lithium manganese vanadium oxide (Li2MnV3O8) (space group R-3m, #166) (at 2 gigapascals) was studied in AM05+U (remark: doubtful: it includes the strain energy of another functional's geometry), where its enthalpy relative to the R3m structure equals 12.57 meV/atom. tungsten sulfide (WS2) (space group P6_3/mmc, #194) (at 3 gigapascals) was studied in r2SCAN+rVV10 (remark: doubtful: it includes the strain energy of another functional's geometry), where its enthalpy relative to the R3m structure equals -0.74 meV/atom. ZnSiN2 (space group P21/c) (at 5 GPa) was studied in PBEsol, where its enthalpy relative to the R3m structure equals -196.9 meV/atom. Within RPBE+SOC, strontium hafnium oxide (SrHfO3) (space group P4mm, #99) (at 10 gigapascals) (remark: doubtful: it includes the strain energy of another functional's geometry) is found to have an enthalpy relative to the R3m structure of -0.020 meV/atom. zinc sulfide (ZnS) (space group F-43m, #216) (at 12 gigapascals) was studied in PET-MAD-S 1.6 (machine-learned potential), where its enthalpy relative to the R3m structure equals -1.81 meV/atom. Within r2SCAN, NaTaS3 (space group Cc) (at 2 GPa) is found to have an enthalpy relative to the R3m structure of -124.8 meV/atom.